{"compound": "CaIn2O4", "space_group": "Fd-3m", "method": "r²SCAN+U", "formation energy per atom [eV atom⁻¹]": -2.33}
{"compound": "Sr3Pt3Zn", "space_group": "#63", "method": "Meep, on r²SCAN", "wire-grid polarisation extinction ratio for 248 nm light [dB]": 19.9, "TM transmittance of the wire-grid polarizer at 248 nm [%]": 43}